{"formula": "CN₃Nb₂Ti₂", "sg": "Cmmm, orthorhombic", "case": "neutral nitrogen monovacancy (next to 2 Nb and 4 Ti), cell size N_atoms = 32", "xc": "DFT (PBEsol)", "mean radial shift ⟨Δr⟩ of the defect's first neighbours (negative if inward) [Å]": 0.053, "maximum host-atom displacement [Å]": 0.069}
{"formula": "ordered AlP₀.₅As₀.₅", "sg": "R3m, rhombohedral", "case": "germanium incorporated on the phosphorus sublattice, +1.2% (0001) biaxial strain ({111} of the parent cubic lattice), 1 out of 7 replaced", "xc": "rSCAN", "remark": "doubtful", "net μ_spin per cell [μ_B]": 0.955}
{"formula": "PtSiSr", "sg": "P2₁3, cubic", "case": "neutral strontium monovacancy, cell size N_atoms = 24", "xc": "DFT (PBE)", "mean radial shift ⟨Δr⟩ of the defect's first neighbours (negative if inward) [Å]": -0.020, "maximum host-atom displacement [Å]": 0.140}
{"formula": "(010)-oriented ordered Cd₀.₂Hg₀.₄Zn₀.₄Te surface", "sg": "Cm, monoclinic", "case": "4.4 Å thick film", "xc": "HSE06@PBE", "computed band-gap energy [eV]": 2.55}
{"formula": "AlIn₂Sb₃", "sg": "P3m1, trigonal", "xc": "DFT (PBEsol)", "formation enthalpy [eV/atom]": -0.07}
{"formula": "herzenbergite (tin monosulfide)", "case": "(010) facet, 4.0 Å thick film", "xc": "DFT (PBE)", "ionization energy [eV]": 5.05, "observed": "SnS (Pnma): ionisation energy 4.71 eV (single crystal, 300 K, XPS)"}
{"formula": "AlAs₃GaIn", "sg": "C222₁, orthorhombic", "xc": "AM05", "hole effective mass mh* harmonically averaged over directions [mₑ]": 0.097, "energy of mixing ΔE_mix (reference states: InGa₂As₃ and InAl₂As₃, both in space group I4̄m2) [meV atom⁻¹]": 2.208}
{"formula": "Ag2Mg4Ga2Se7S", "sg": "Pm", "xc": "PET-MAD-S 1.6 (machine-learned potential)", "polycrystalline transverse sound velocity [km s⁻¹]": 2.021, "Debye temperature ΘD from the average sound velocity [K]": 230.6}
{"formula": "SSe₂SnTeZr", "case": "2D sheet", "xc": "DFT (PBE)", "remark": "doubtful", "vacuum work function [eV]": 5.44}
{"formula": "(100)-oriented B₂N₃Sc surface", "sg": "C2/m, monoclinic", "case": "5.3 Å thick film", "xc": "DFT (LDA)", "vacuum work function [eV]": 4.77}
{"formula": "Al₂B₃InN₆", "sg": "Cm, monoclinic", "xc": "DFT (PBEsol)", "ρ [g cm⁻³]": 4.522, "mean nearest-neighbor separation [Å]": 1.673, "cell parameter a [Å]": 11.06, "cell parameter along the b axis [Å]": 2.871, "lattice constant c [Å]": 6.824, "angle between the a and c axes of the conventional cell [°]": 104.7}
{"formula": "MoS₅SeW₂", "sg": "Cm, monoclinic", "xc": "r2SCAN+D3(BJ)", "hole effective mass mh* harmonically averaged over directions [mₑ]": 0.701}
{"formula": "MnP-type PdSi", "sg": "Pnma", "case": "neutral Si vacancy, 32-atom cell, Pd-rich", "xc": "SevenNet-l3i5 (machine-learned potential)", "defect formation energy [eV]": -0.26}
{"formula": "ordered Zr₀.₅Ti₀.₅Cl₄", "sg": "P2, monoclinic", "xc": "DFT (LDA)", "modulus of rigidity (Hill average) [GPa]": 9.68, "Young's modulus (Voigt–Reuss–Hill average) [GPa]": 24.87, "ω_max(Γ) of the simulation cell [cm-1]": 460.7, "energy of mixing ΔE_mix (reference states: ZrCl₄ and TiCl₄, both in space group P2/c) [meV atom⁻¹]": 2.743, "isotropic Poisson ratio (VRH)": 0.285}
{"formula": "Cu₂O₄Pd", "sg": "C2/c, monoclinic", "case": "neutral palladium monovacancy, cell size N_atoms = 28", "xc": "HSE03", "computed largest energy gap near the Fermi level [eV]": 0.249, "computed E_gap (HOMO-LUMO) [eV]": 0.249, "maximum local spin moment [μ_B]": 0.526}
{"formula": "ordered In₀.₅Ga₀.₅P₀.₅As₀.₅", "sg": "Pmm2, orthorhombic", "case": "neutral arsenic antisite on the phosphorus site, supercell size: 32 atoms, reference: pure elements", "xc": "DFT (LDA)", "remark": "doubtful: it includes the strain energy of another functional's geometry", "defect formation energy [eV]": 0.02}
{"formula": "(001)-oriented iron monoboride surface", "sg": "Pnma, orthorhombic", "case": "7.9 Å thick film", "xc": "DFT (PBEsol)", "vacuum work function [eV]": 4.85, "observed": "FeB (Pnma): work function 3.6 eV"}
{"formula": "1T-platinum diselenide", "sg": "P3̄m1, trigonal", "case": "iodine incorporated on the selenium sublattice, 1 in every 18 substituted", "xc": "PBE+D3(BJ)", "electronic density of states near the Fermi level (within about 0.4 eV) [states/eV per atom]": 0.305}
{"formula": "Sn2GeSi", "sg": "R3m", "case": "(11-20) surface, 4.3 Å film, hydrogen-capped", "xc": "HSEsol", "computed minimum direct band gap [eV]": 2.561}
{"formula": "AlAsTi", "sg": "Fdd2, orthorhombic", "xc": "PET-OMat-S (machine-learned potential)", "modulus of rigidity (Hill average) [GPa]": 72.84, "Young's modulus (Voigt–Reuss–Hill average) [GPa]": 178.6, "isotropic Poisson ratio (VRH)": 0.226, "longitudinal wave velocity of the polycrystalline aggregate [km s⁻¹]": 6.302, "polycrystalline transverse sound velocity [km s⁻¹]": 3.749, "Debye temperature ΘD from the average sound velocity [K]": 490.4}
{"formula": "(001)-oriented B31 manganese phosphide surface", "case": "5.9 Å thick film", "xc": "DFT (PBE)", "electronic density of states near the Fermi level (within about 0.2 eV) [states/eV per atom]": 0.808, "DOS spin polarization near EF [%]": -36.92, "maximum local spin moment [μ_B]": 2.355}
{"formula": "Ag₂O₇P₂Pd", "sg": "C2/c, monoclinic", "xc": "SevenNet-0 (machine-learned potential)", "formation enthalpy [eV/atom]": -1.42}
{"formula": "Fe3PtPdNi", "sg": "Pm", "xc": "BLYP", "electronic density of states near the Fermi level (within about 0.4 eV) [states/eV per atom]": 0.768, "DOS spin polarization near EF [%]": -40.96, "maximum local spin moment [μ_B]": 2.781}
{"formula": "B2 PdAl", "sg": "Pm-3m", "xc": "optB88-vdW", "electronic density of states near the Fermi level (within about 0.2 eV) [states/eV per atom]": 0.303, "⟨vF⟩ [10⁵ m/s]": 10.93}